r²SCAN+D3(BJ)-ATM run on Ti₂VGe₂ (space group P4/mbm), (100) surface, 6.5 Å thick film finished: D(E) averaged from about 0.2 eV below to about 0.2 eV above EF = 0.524 states/eV per atom, spin polarisation in the vicinity of the Fermi level = -35.95 %, largest local magnetic moment (spin contribution) = 2.225 μ_B